DFT results

According to vdW-DF2, a neutral O vacancy (next to 4 Bi) in BaBi4O6Cl2 (I4/mmm) (26-atom cell, from the pure elements) (remark: doubtful: it includes the strain energy of another functional's geometry) has a formation energy of 3.7 eV. At the r2SCAN meta-GGA level, a neutral N vacancy (site 2 of 3) in AlB3N3As (Pm) (32-atom cell) shows a largest displacement of a host atom of 1.001 Å. At the r2SCAN meta-GGA level, the (112̄0) facet of trigonal HfZrO (P3m1) (6.5 Å film) shows a γ_surf of 2.1 J m⁻². According to PET-OMat-S (machine-learned potential), orthorhombic La₃LuNi₄Sn₂ (Amm2) has a mean atomic volume of 22 Å³ per atom.